aluminum tantalum oxide AlTaO4 (space group C2/c), (001) in-plane biaxial strain of +1.5% | HSE06@PBE | theoretical energy band gap: 5.38 eV
sodium iron oxide NaFeO2 (space group C2/m), (001) in-plane biaxial strain of -1% | PBEsol+U | largest on-site spin moment: 4.129 μB; vs measured: unstrained NaFeO2 (β, Pna21): ordered moment 4.2 μB (for Fe, 290 K)
Gd-Pd-Bi compound Gd4Pd3Bi8 (space group P-4m2) | PBE+U | largest on-site spin moment: 6.930 μB
barium titanium oxide BaTi3O6 (space group P4/mmm), at a pressure of 6 GPa | DFT-PBE | total magnetic moment per atom: 0.17 μ_B/atom